Q: What does r²SCAN molecular dynamics give for the recoil ejection of H3O from the surface of α-quartz SiO2(0001) with 9.7 geminal silanols per nm², then modified (added HCl: 4.2 per nm²) (kick along the outward normal to the group H3O as a whole, which has no covalent bonds to the surface and whose O is outermost, 1.44 nm² cell at 0 K, one trajectory after a recoil of 7.099 eV)?
A: The kinetic energy of H<sub>3</sub>O along the surface normal at t = 6.37 fs is 6.82 eV, the kinetic energy of H<sub>3</sub>O along the surface normal at t = 12.84 fs is 6.20 eV, the kinetic energy of H<sub>3</sub>O along the surface normal at t = 19.56 fs is 5.50 eV, the kinetic energy of H<sub>3</sub>O along the surface normal at t = 25.76 fs is 4.94 eV, the kinetic energy of H<sub>3</sub>O along the surface normal at t = 33.71 fs is 4.41 eV and the kinetic energy of H<sub>3</sub>O along the surface normal at t = 40.41 fs is 4.05 eV.